| Crystal | Symmetry | Method | Result |
|---|---|---|---|
| Sc6Rh2Ag | Immm, No. 71 | r²SCAN | interband ε2 (3 eV) 10; interband ε2 (5 eV) 7.4 |
| K2SrThS4 | P2/m | r²SCAN+rVV10 | hole mass (at 12° from the normal to the bc plane) 1.1 m_e; hole mass (along b) 1.1 m_e; hole mass (at 12° from c) 3.9 m_e |
| Hf3Ga2Al2 | Immm, No. 71 | r²SCAN | electrons per atom (filled shells, Hf 5d) 3.2; band centre from the Fermi level (filled shells, Hf 5d) -2.13 eV; electrons per atom (filled shells, Ga 4s) 0.9; band centre from the Fermi level (filled shells, Ga 4s) -7.83 eV; electrons per atom (filled shells, Ga 4p) 2.3; band centre from the Fermi level (filled shells, Ga 4p) -3.91 eV |
| LaRhGa | P4/nmm, No. 129 | r²SCAN | interband ε2 (0.5 eV) 27; interband ε2 (0.75 eV) 32; interband ε2 (1 eV) 25; interband ε2 (1.25 eV) 21; interband ε2 (1.5 eV) 25; interband ε2 (2 eV) 20 |